{"compound": "NbSSe", "space_group": "R3m", "system": "sheet, 1 layer", "method": "PBE+D3(BJ)", "cleavage energy [J/m²]": 0.59}
{"compound": "θ-Al2Cu", "system": "(101)-oriented surface, 9.4 Å film", "method": "DFT (PBE)", "density of states within about 0.2 eV of the Fermi level [states/eV per atom]": 0.392}
{"compound": "zinc-blende AlP", "space_group": "F-43m", "system": "neutral Al vacancy, 54-atom cell, P-rich", "method": "DFT (r2SCAN)", "defect formation energy [eV]": 4.00}
{"compound": "rhombohedral RbNaF2", "space_group": "R-3m", "system": "neutral F vacancy, 28-atom cell, from the pure elements", "method": "LAK", "remark": "doubtful: it includes the strain energy of another functional's geometry", "defect formation energy [eV]": 6.73}
{"compound": "Y2InCu3O6", "space_group": "C2/m", "method": "TPSS", "remark": "doubtful: it includes the strain energy of another functional's geometry", "energy of mixing from YCuO2 and InCuO2 in the R-3m structure [meV/atom]": 22.11}
{"compound": "tetragonal LaGeSn", "space_group": "I-4m2", "method": "DFT (PBE)", "volume [Å³ per atom]": 27.8}
{"compound": "monoclinic Sc6AlInN8", "space_group": "P2/m", "method": "PET-OMat-S (machine-learned potential)", "bulk modulus [GPa]": 193}
{"compound": "rhombohedral GaS", "space_group": "R-3m", "system": "two-dimensional (2D) nanosheet, 1 layer", "method": "r²SCAN+rVV10", "remark": "doubtful: it includes the strain energy of another functional's geometry", "energy of formation [eV per atom]": -0.76}
{"compound": "wurtzite ZnSe", "system": "(10-10)-oriented surface, 10.3 Å film", "method": "HSE06@PBE", "electron affinity [eV]": 3.59, "expt.": "ZnSe (F-43m): electron affinity = 3.9 eV"}
{"compound": "monoclinic TaSbO5", "space_group": "Cc", "method": "MACE-MPA-0 (machine-learned potential)", "elastic Debye temperature [K]": 469.7}
{"compound": "tetragonal WO3", "space_group": "P4/nmm", "system": "neutral native O interstitial, 32-atom cell, O-rich", "method": "DFT (PBEsol)", "defect formation energy [eV]": 3.37}
{"compound": "orthorhombic Sb2Te3", "space_group": "Immm", "system": "neutral Te vacancy (site 1 of 4), 30-atom cell", "method": "DFT (PBEsol)", "mean outward shift of the defect site's first shell of neighbours [Å]": -0.720, "largest shift of a host atom [Å]": 1.583}